Calculated properties

PET-OMat-S (machine-learned potential) predicts that an antimony-on-lead substitution (site 2 of 4) in Pb8STe7 in #2 (1 in 16) has a substitution energy of 0.96 eV.